{"formula": "HfCp2Cl2 adsorbed on Si-terminated HfSi(210) (axes b < c < a)", "xc": "rev-vdW-DF2", "shortest Hf–Si bond length between adsorbate and surface [Å]": 2.92, "shortest Cl–Hf bond length between adsorbate and surface [Å]": 2.53, "longest Hf-C bond length in the adsorbate [Å]": 2.55, "longest C-C bond length in the adsorbate [Å]": 1.43, "longest Hf-Cl bond length in the adsorbate [Å]": 2.69}